DFT results

crystal  space group  system  functional  remark  result
cubic BiLa4Sb3  Pm-3m  neutral lanthanum vacancy (next to 6 Sb), 32-atom cell, μ_i = μ_i(pure element)  DFT (r2SCAN)  -  E_form 6.1 eV
(111) cubic GaLa3 surface  Pm-3m  11.4 Å thin film  DFT (PBE)  -  average nearest-neighbor distance 3.260 Å; distance between the top and bottom atomic planes of the slab 8.572 Å; closest atom–atom distance 3.230 Å
Se2Sn  -  bromine-for-selenium substitution in a sheet, x_Br = 12.5%  PBE+D3  doubtful  vacuum work function 5.2 eV
AlBAsSb  R3m  -  DFT (PBE)  -  density of electronic states g(E) within roughly 0.2 eV on either side of the Fermi level 0.194 states/eV per atom; avg. Fermi velocity v_F 3.915 10⁵ m/s
(110) B2 CoFe surface  Pm-3m  10.0 Å thin film  PET-OMat-S (machine-learned potential)  -  γ_surf 2.3 J m⁻²
(111) fluorite-type Al2Cu surface  -  9.9 Å thin film  MACE-MPA-0 (machine-learned potential)  -  γ_surf 1.1 J m⁻²
(100) rutile IrO2 surface  -  9.1 Å thin film  DFT (PBE)  -  γ_surf 1.9 J m⁻²
Ni3Te2  P21/m  (010) surface, 3.7 Å film  DFT (r2SCAN)  -  density of electronic states g(E) within roughly 0.2 eV on either side of the Fermi level 0.700 states/eV per atom
(11-20) rhombohedral Be3CdS3Se surface  R3m  7.2 Å thin film  HSE03  -  theoretical lowest direct bandgap 3.097 eV
(11-20) trigonal CHfMoN surface  P3m1  9.0 Å thin film  DFT (r2SCAN)  doubtful: it includes the strain energy of another functional's geometry  γ_surf 2.8 J m⁻²
monoclinic AlAs3Ga5P3  Pm  neutral fluorine in an interstitial position, 24-atom cell, μ_i = μ_i(pure element)  DFT (PBEsol)  -  E_form -2.0 eV
HfTiO4  P21/m  (010) surface, 7.3 Å film  DFT (PBE)  -  EA 3.9 eV